Simulation summary

We ran r2SCAN+rVV10 on a lone Zr ad-atom directly on InP(110), with no layer in between and found that its shortest adatom–P bond length at the saddle point of the hop with the lowest activation energy is 2.25 angstrom, its saddle-point height over the outermost atom of the clean surface, lowest-energy hopping path is 1.40 angstrom, its Bader charge at the saddle point of the lowest-barrier hop is 1.24 e and its size of the adatom's Hirshfeld spin moment at the activated state of the easiest hop is 0.00 μ_B.